Calculated properties

| Crystal | Symmetry | System | Theory | Result |
|---|---|---|---|---|
| CsTlO2 | P63/mmc, No. 194 | - | r²SCAN | formation energy per atom -1.05 eV per atom |
| ZrTa2C2 | R-3m | (0001) surface | r²SCAN+rVV10 | surface energy per unit area 3.31 J/m2 |
| αII-VO(PO4) | - | - | r²SCAN+rVV10 | ρ_calc 3.51 g cm⁻³; decomposition energy (negative if stable) -80 meV atom⁻¹; cohesive energy 5.72 eV per atom |
| cubic Laves phase HfNi2 | - | (100) facet, without spin polarization | r²SCAN | work function Φ 4.02 eV |
| Ag2TeBr6 | R-3, No. 148 | - | r²SCAN+rVV10 | rigidity modulus 8 GPa; Young's modulus (Y) 21 GPa |
| ZrNi4Ge2 | P42/mnm, No. 136 | (221) facet, without spin polarization | r²SCAN | surface energy per unit area 1.85 J/m2 |
| Ca2SnO4 | Pbam | Co on Sn's site | r²SCAN, against HSE06's band edges | position of the defect's donor level below E_CBM 3.12 eV; acceptor CTL w.r.t. VBM 2.29 eV; min(E_T − E_V, E_C − E_T) for the deepest defect level 2.20 eV |
| Sn4(CO3)Cl6·H2O | P21/m, No. 11 | - | HSE | calculated direct band gap 3.86 eV |